Crystal; Case; Functional; Remark; C 1s core-level shift with respect to the C atom of gaseous hexafluoroacetylacetone that is bonded to 3 F and C and lies 1.34, 1.34, 1.34 and 1.52 Å from its heavy neighbours [eV]
amorphous SiO2 with 4.1 OH groups/nm²; "C atom (in a molecule with no bond to the surface; bonded to 3 F and C; one of 2 alike) of intact adsorbed hexafluoroacetylacetone (enol), coverage 0.69 per nm²"; HSE06 ΔSCF on r²SCAN+rVV10 geometries; "not checked against measurements; one small patch, and a learned potential made the glass; the surface is metastable, as it has a lower form"; -0.72